Crystal & Case & Method & Remark & Result \\
\hline
shorted parallel-plate capacitor made of (0001)-oriented WZ Al$_{0.67}$Sc$_{0.33}$N and (111)-oriented, titanium-terminated TiN electrodes & 8 cation planes thick, ordered alloy with zigzag chains of the rarer cation, at -2% biaxial strain, rock-salt TiN strained to fit the film, abrupt single-domain model & LDA on r2SCAN+rVV10 geometries & the same calculation in r2SCAN+rVV10 missed its lab check; the electrode is strained by up to 7.5%; includes any change in the interface's bonding & change in the electron barrier on polarization switching (pointing away from the electrode minus toward it) -1.05 eV \\
a shorted capacitor of polar (Pca21) Hf0.5Zr0.5O2 (001) on W(110) and under Mo(110) & 8 cation planes thick, ordered alloy, bcc W and bcc Mo strained to fit the film, abrupt single-domain model, polarization counted from cubic fluorite, at the bottom electrode & r2SCAN+rVV10 & this method missed its lab check; sensitive to the k-mesh; includes any change in the interface's bonding & change in the electron barrier on polarization switching (pointing away from the electrode minus toward it) -0.33 eV; change in the electron barrier on polarization switching (pointing away from the electrode minus toward it, scaled to a thick film) -0.32 eV; effective screening length -0.026 Å \\
shorted parallel-plate capacitor made of (0001)-oriented WZ Ga$_{0.67}$Sc$_{0.33}$N and (111)-oriented, nitrogen-terminated NbN electrodes & idealized single-domain stack with sharp interfaces, film of 8 cation planes with minority cations ordered in zigzag chains, its in-plane lattice imposed on NbN (NaCl prototype) & RPBE on r2SCAN+rVV10 geometries & the same calculation in r2SCAN+rVV10 missed its lab check; the electrode is strained by up to 6.2%; an electrode reconstructed; includes any change in the interface's bonding & change in the electron barrier on polarization switching (pointing away from the electrode minus toward it) 0.52 eV \\
wurtzite-phase Al$_{0.67}$Sc$_{0.33}$N(0001) layer between two platinum (111) contacts held at the same potential & film: 6 cation layers, single domain, alloy ordering: zigzag minority-cation chains, electrodes: FCC Pt strained to film, interfaces: abrupt & r2SCAN+rVV10 & this method missed its lab check; the film is so thin that its interfaces distort its middle; includes any change in the interface's bonding & change in the electron barrier on polarization switching (pointing away from the electrode minus toward it) -0.21 eV; change in the electron barrier on polarization switching (pointing away from the electrode minus toward it, scaled to a thick film) -0.20 eV; effective screening length -0.008 Å \\
shorted FeCAP made of (001)-oriented Pca21 HfO$_2$ and (111)-oriented, nitrogen-terminated NbN electrodes & abrupt monodomain MFM stack, ferroelectric of 8 cation layers, rs-NbN strained to its lattice, P with respect to cubic fluorite & LDA on r2SCAN+rVV10 geometries & the same calculation in r2SCAN+rVV10 missed its lab check; an electrode reconstructed; includes any change in the interface's bonding & change in the electron barrier on polarization switching (pointing away from the electrode minus toward it) -0.90 eV \\
a shorted capacitor of wurtzite AlN (0001) between Ni-ended NiAl(001) electrodes & 8 cation planes thick, CsCl-type NiAl strained to fit the film, abrupt single-domain model & r2SCAN+rVV10 & this method missed its lab check; the electrode is strained by up to 6.0%; includes any change in the interface's bonding & change in the electron barrier on polarization switching (pointing away from the electrode minus toward it) 0.60 eV; change in the electron barrier on polarization switching (pointing away from the electrode minus toward it, scaled to a thick film) 0.61 eV; effective screening length 0.020 Å \\
short-circuited Pt/PbTiO$_3$/Pt heterostructure (tetragonal P4mm film, all layers (001)-oriented) & 17 cation planes thick, ending in PbO, fcc Pt strained to fit the film, single domain, with Ba in place of all the outermost cations at its top interface, at the bottom electrode & PBEsol on r2SCAN+rVV10 geometries & the same calculation in r2SCAN+rVV10 missed its lab check; carriers spilled into the film in r2SCAN+rVV10, so barriers and fields reflect a pinned band edge, not the interface; an interface reacted; includes any change in the interface's bonding & change in the electron barrier on polarization switching (pointing away from the electrode minus toward it) 0.22 eV \\
short-circuited Ir/KNbO$_3$/Ir heterostructure (tetragonal P4mm film, all layers (001)-oriented) & 17 cation planes thick, ending in KO, fcc Ir strained to fit the film, abrupt single-domain model & PBEsol with a finer k-mesh on r2SCAN+rVV10 geometries & the same calculation in r2SCAN+rVV10 missed its lab check; carriers spilled into the film in r2SCAN+rVV10, so barriers and fields reflect a pinned band edge, not the interface; includes any change in the interface's bonding & change in the electron barrier on polarization switching (pointing away from the electrode minus toward it) 0.40 eV \\
shorted FeCAP made of (001)-oriented Pca21 Hf$_{0.5}$Zr$_{0.5}$O$_2$ and (111)-oriented, nitrogen-terminated NbN electrodes & cation-ordered monodomain film of 8 cation layers, rocksalt NbN electrodes strained to the film lattice, sharp interfaces, P relative to cubic fluorite & r2SCAN+rVV10 & this method missed its lab check; an electrode reconstructed; includes any change in the interface's bonding & change in the electron barrier on polarization switching (pointing away from the electrode minus toward it) -1.42 eV; change in the electron barrier on polarization switching (pointing away from the electrode minus toward it, scaled to a thick film) -1.04 eV; effective screening length -0.084 Å \\
shorted FeCAP made of (001)-oriented Pca21 Hf$_{0.5}$Zr$_{0.5}$O$_2$ and (111)-oriented, tantalum-terminated TaN electrodes & cation-ordered monodomain film of 6 cation layers, rocksalt TaN electrodes strained to the film lattice, sharp interfaces, P relative to cubic fluorite & PBEsol with a finer k-mesh on r2SCAN+rVV10 geometries & the same calculation in r2SCAN+rVV10 missed its lab check; the film is so thin that its interfaces distort its middle; an electrode reconstructed; includes any change in the interface's bonding & change in the electron barrier on polarization switching (pointing away from the electrode minus toward it) -0.54 eV \\
wurtzite-type AlN(0001) layer contacted on both sides by grounded NiSi$_2$(110) electrodes & 8-cation-layer film, CaF2-type NiSi$_2$ strained to the film lattice, abrupt monodomain model & PBEsol with a finer k-mesh on r2SCAN+rVV10 geometries & the same calculation in r2SCAN+rVV10 missed its lab check; an electrode reconstructed; includes any change in the interface's bonding & change in the electron barrier on polarization switching (pointing away from the electrode minus toward it) -0.61 eV \\
a shorted capacitor of tetragonal (P4mm) KNbO3 (001) between TiC(001) electrodes & 17 cation planes thick, ending in KO, rock-salt TiC strained to fit the film, abrupt single-domain model & TASK on r2SCAN+rVV10 geometries & the same calculation in r2SCAN+rVV10 missed its lab check; the electrode is strained by up to 8.1%; sensitive to the k-mesh; carriers spilled into the film in r2SCAN+rVV10, so barriers and fields reflect a pinned band edge, not the interface; includes any change in the interface's bonding & change in the electron barrier on polarization switching (pointing away from the electrode minus toward it) 0.95 eV \\
TiN/Hf$_{0.5}$Zr$_{0.5}$O$_2$/TiN capacitor (polar Pca2_1 (001) film, (110) electrodes, short-circuited) & cation-ordered monodomain film of 8 cation layers, rocksalt TiN electrodes strained to the film lattice, sharp interfaces, P relative to cubic fluorite & RPBE on r2SCAN+rVV10 geometries & the same calculation in r2SCAN+rVV10 missed its lab check; includes any change in the interface's bonding & change in the electron barrier on polarization switching (pointing away from the electrode minus toward it) 1.04 eV \\
short-circuited thin-film capacitor of (001)-oriented P4mm BaTiO$_3$ contacted by the RuO$_2$ planes of two SrRuO$_3$(001) electrodes & 13 cation layers, BaO-terminated, cubic perovskite SrRuO$_3$ strained to match the film, abrupt interfaces, single domain & r2SCAN+rVV10 & this method missed its lab check; sensitive to spin; includes any change in the interface's bonding & change in the electron barrier on polarization switching (pointing away from the electrode minus toward it) 0.55 eV; change in the electron barrier on polarization switching (pointing away from the electrode minus toward it, scaled to a thick film) 1.39 eV; effective screening length 0.178 Å \\
ferroelectric o-phase (Pca21) Hf$_{0.5}$Zr$_{0.5}$O$_2$ (001) layer between two grounded Hf (0001) contacts & thickness: 8 cation planes, alloy: ordered, electrodes: hcp Hf strained to the film, model: abrupt single-domain, P reference: cubic fluorite & PBEsol on r2SCAN+rVV10 geometries & the same calculation in r2SCAN+rVV10 missed its lab check; the electrode is strained by up to 5.1%; includes any change in the interface's bonding & change in the electron barrier on polarization switching (pointing away from the electrode minus toward it) -0.37 eV \\
ferroelectric o-phase (Pca21) Hf$_{0.5}$Zr$_{0.5}$O$_2$ (001) layer between two grounded Mo (110) contacts & 8 cation planes thick, ordered alloy, bcc Mo strained to fit the film, abrupt single-domain model, polarization counted from cubic fluorite, with 1/2 O added and 1/2 H added for each outermost cation at its top interface, at the top electrode & RPBE on r2SCAN+rVV10 geometries & the same calculation in r2SCAN+rVV10 missed its lab check; includes any change in the interface's bonding & change in the electron barrier on polarization switching (pointing away from the electrode minus toward it) 0.29 eV \\
shorted parallel-plate capacitor made of (0001)-oriented WZ ZnO and (111)-oriented, silicon-terminated NiSi$_2$ electrodes & 8-cation-layer film, CaF2-type NiSi$_2$ strained to the film lattice, abrupt monodomain model & RPBE on r2SCAN+rVV10 geometries & the same calculation in r2SCAN+rVV10 missed its lab check; carriers spilled into the film in r2SCAN+rVV10, so barriers and fields reflect a pinned band edge, not the interface; includes any change in the interface's bonding & change in the electron barrier on polarization switching (pointing away from the electrode minus toward it) -0.58 eV \\
wurtzite-structured GaN(0001) thin film with zirconium (0001) top and bottom electrodes shorted together & 8 cation planes thick, hcp Zr strained to fit the film, single domain & PBEsol on r2SCAN+rVV10 geometries & the same calculation in r2SCAN+rVV10 missed its lab check; an electrode reconstructed; an interface reacted; includes any change in the interface's bonding & change in the electron barrier on polarization switching (pointing away from the electrode minus toward it) -1.17 eV \\
a shorted capacitor of wurtzite AlN (0001) between Co-ended CoAl(001) electrodes & 8 cation planes thick, CsCl-type CoAl strained to fit the film, abrupt single-domain model & LDA on r2SCAN+rVV10 geometries & the same calculation in r2SCAN+rVV10 missed its lab check; includes any change in the interface's bonding & change in the electron barrier on polarization switching (pointing away from the electrode minus toward it) 0.52 eV \\
ferroelectric o-phase (Pca21) Hf$_{0.5}$Zr$_{0.5}$O$_2$ (111) layer between two grounded Ru (0001) contacts & 6 cation planes thick, ordered alloy, at +2% biaxial strain, hcp Ru strained to fit the film, abrupt single-domain model, polarization counted from cubic fluorite & PBEsol with a finer k-mesh on r2SCAN+rVV10 geometries & the same calculation in r2SCAN+rVV10 missed its lab check; includes any change in the interface's bonding & change in the electron barrier on polarization switching (pointing away from the electrode minus toward it) -0.16 eV \\
metal-ferroelectric-metal stack of (111)-oriented Pca2_1 Hf$_{0.5}$Zr$_{0.5}$O$_2$ and Al(111) electrodes at zero bias & monodomain ordered-alloy ferroelectric 6 cation layers thick, fcc Al constrained to its in-plane lattice, abrupt interfaces, polarization with respect to Fm-3m fluorite & TASK on r2SCAN+rVV10 geometries & the same calculation in r2SCAN+rVV10 missed its lab check; includes any change in the interface's bonding & change in the electron barrier on polarization switching (pointing away from the electrode minus toward it) -0.11 eV \\
wurtzite-phase Al$_{0.67}$Sc$_{0.33}$N(0001) layer between two aluminum (111) contacts held at the same potential & 8 cation planes thick, ordered alloy with zigzag chains of the rarer cation, fcc Al strained to fit the film, abrupt single-domain model, with 1/3 H added for each outermost cation at its top interface, at the top electrode & RPBE on r2SCAN+rVV10 geometries & the same calculation in r2SCAN+rVV10 missed its lab check; an electrode reconstructed; includes any change in the interface's bonding & change in the electron barrier on polarization switching (pointing away from the electrode minus toward it) 0.11 eV \\
shorted FeCAP made of (111)-oriented Pca21 Hf$_{0.5}$Zr$_{0.5}$O$_2$ and (0001)-oriented, tungsten-terminated WN electrodes & 6-cation-plane slab with ordered cations, WN in the NiAs structure epitaxially strained to the slab, atomically abrupt contacts, no domain walls, zero of polarization at cubic fluorite & RPBE on r2SCAN+rVV10 geometries & the same calculation in r2SCAN+rVV10 missed its lab check; includes any change in the interface's bonding & change in the electron barrier on polarization switching (pointing away from the electrode minus toward it) -0.58 eV \\
a shorted capacitor of wurtzite Al0.75Sc0.25N (0001) between Hf(0001) electrodes & 8 cation planes thick, ordered alloy with zigzag chains of the rarer cation, hcp Hf strained to fit the film, single domain & TASK on r2SCAN+rVV10 geometries & the same calculation in r2SCAN+rVV10 missed its lab check; an interface reacted; includes any change in the interface's bonding & change in the electron barrier on polarization switching (pointing away from the electrode minus toward it) -0.87 eV \\
wurtzite-phase Ga$_{0.67}$Sc$_{0.33}$N(0001) layer between two platinum (111) contacts held at the same potential & film: 8 cation layers, single domain, alloy ordering: zigzag minority-cation chains, electrodes: FCC Pt strained to film, interfaces: abrupt & PBEsol with a finer k-mesh on r2SCAN+rVV10 geometries & the same calculation in r2SCAN+rVV10 missed its lab check; includes any change in the interface's bonding & change in the electron barrier on polarization switching (pointing away from the electrode minus toward it) -0.26 eV \\
a shorted capacitor of polar (Pca21) Hf0.5Zr0.5O2 (001) between W(110) electrodes & 8 cation planes thick, ordered alloy, at +2% biaxial strain, bcc W strained to fit the film, abrupt single-domain model, polarization counted from cubic fluorite & r2SCAN+rVV10 & this method missed its lab check; includes any change in the interface's bonding & change in the electron barrier on polarization switching (pointing away from the electrode minus toward it) -0.35 eV; change in the electron barrier on polarization switching (pointing away from the electrode minus toward it, scaled to a thick film) -0.30 eV; effective screening length -0.028 Å \\
wurtzite-phase Al$_{0.67}$Sc$_{0.33}$N(0001) layer between two copper (111) contacts held at the same potential & film: 8 cation layers, single domain, alloy ordering: zigzag minority-cation chains, electrodes: FCC Cu strained to film, interfaces: abrupt & PBEsol with a finer k-mesh on r2SCAN+rVV10 geometries & the same calculation in r2SCAN+rVV10 missed its lab check; includes any change in the interface's bonding & change in the electron barrier on polarization switching (pointing away from the electrode minus toward it) 0.24 eV \\
short-circuited Pt/BaTiO$_3$/Pt heterostructure (tetragonal P4mm film, all layers (001)-oriented) & 9 cation planes thick, ending in BaO, fcc Pt strained to fit the film, abrupt single-domain model & TASK on r2SCAN+rVV10 geometries & the same calculation in r2SCAN+rVV10 missed its lab check; the film is so thin that its interfaces distort its middle; includes any change in the interface's bonding & change in the electron barrier on polarization switching (pointing away from the electrode minus toward it) -0.29 eV \\
shorted FeCAP made of (001)-oriented Pca21 ZrO$_2$ and (111)-oriented, nitrogen-terminated VN electrodes & abrupt monodomain MFM stack, ferroelectric of 8 cation layers, rs-VN strained to its lattice, P with respect to cubic fluorite & r2SCAN+rVV10 & this method missed its lab check; the electrode is strained by up to 5.0%; an electrode reconstructed; includes any change in the interface's bonding & change in the electron barrier on polarization switching (pointing away from the electrode minus toward it) -0.49 eV; change in the electron barrier on polarization switching (pointing away from the electrode minus toward it, scaled to a thick film) -0.41 eV; effective screening length -0.034 Å \\
shorted parallel-plate capacitor made of (0001)-oriented WZ AlN and (111)-oriented, titanium-terminated TiN electrodes & MFM stack with abrupt interfaces, single-domain FE of 10 cation layers, rock-salt-phase TiN strained to the FE lattice & PBEsol with a finer k-mesh on r2SCAN+rVV10 geometries & the same calculation in r2SCAN+rVV10 missed its lab check; sensitive to spin; includes any change in the interface's bonding & change in the electron barrier on polarization switching (pointing away from the electrode minus toward it) -0.32 eV \\
short-circuited Cu/PbZr$_{0.5}$Ti$_{0.5}$O$_3$/Cu heterostructure (tetragonal P4mm film, all layers (001)-oriented) & 17 cation planes thick, ending in (Zr,Ti)O2, ordered alloy, fcc Cu strained to fit the film, abrupt single-domain model & PBEsol on r2SCAN+rVV10 geometries & the same calculation in r2SCAN+rVV10 missed its lab check; a band edge may be pinned at the Fermi level; includes any change in the interface's bonding & change in the electron barrier on polarization switching (pointing away from the electrode minus toward it) 1.02 eV \\
wurtzite-phase Al$_{0.67}$Sc$_{0.33}$N(0001) layer between two molybdenum (110) contacts held at the same potential & 8 cation planes thick, ordered alloy with zigzag chains of the rarer cation, bcc Mo strained to fit the film, abrupt single-domain model, with 2/3 N added for each outermost cation at its top interface, at the bottom electrode & TASK on r2SCAN+rVV10 geometries & the same calculation in r2SCAN+rVV10 missed its lab check; an electrode reconstructed; includes any change in the interface's bonding & change in the electron barrier on polarization switching (pointing away from the electrode minus toward it) -0.34 eV \\